| formula | space group | case | method | remark | electron affinity [eV] |
|---|---|---|---|---|---|
| As3Ga4InP2 | I-4m2, No. 119 | (100)-oriented surface, 8.0 Å thick film | r2SCAN | - | 3.95 |
| Cd5S2Se3 | Imm2, No. 44 | (100)-oriented surface, 6.3 Å thick film | LDA | - | 4.47 |
| 4H-carborundum | P6_3mc, No. 186 | (10-10)-oriented surface, H-terminated 10.7 Å slab | LDA | - | 2.63 |
| KMnCl3 | P21/m | (010) surface, 7.8 Å film | EV93 | not the ground state | 2.84 |